We ran DFT-r2SCAN on KBeAlH6 (P312) and found that its conduction-band effective mass is 0.56 m_0.